Computed values

When Y₂ScInN₄ [C2/m] is calculated with PBEsol, the cell volume per atom is 13.1 Å³/atom.

When Ga4Se3S [P3m1] is calculated with rev-vdW-DF2, the cell volume per atom is 24.1 Å³/atom.

We ran PBEsol on Cd₂Hg₂ZnSe₅ [I4̄m2] (uniaxial strain ∥ [001]: -2%) and found that its cell volume per atom is 27.2 Å³/atom.

When Sc4TiMnNi6 [P-3m1] is calculated with r2SCAN, the cell volume per atom is 14.5 Å³/atom.

When K₂CdGeSe₃S [P2] is calculated with PBEsol, the cell volume per atom is 26.1 Å³/atom.

We ran LDA on NbCoSe₂ [P4̄m2] (biaxial ε_∥ = +1.2%, (001) plane) and found that its cell volume per atom is 20.0 Å³/atom.

We ran PBEsol on Mn4SnSb3 [P-6m2] (spins parallel) and found that its cell volume per atom is 18.7 Å³/atom.

We ran HSE06 on Ba2PbTe3 [P-3m1] and found that its cell volume per atom is 40.5 Å³/atom.